Simulation summary

low-density amorphous InGaZnO4 (5.53 g/cm³), Zn atom (bonded to 4 O; 2.56 Å from the defect) at an O vacancy holding two H (charge 0; as two H on metals; the missing O was bonded to 1 Ga and 2 Zn; nearest metals Zn at 1.7 Å, Ga at 2.2 Å, Zn at 2.6 Å, Zn at 3.3 Å and Ga at 3.7 Å) by LAK on r2SCAN geometries (remark: such values missed their lab check; a learned potential made the glass; includes a lasting rearrangement of the glass) => nuclear quadrupole coupling constant C_Q of ⁶⁷Zn -30.7 MHz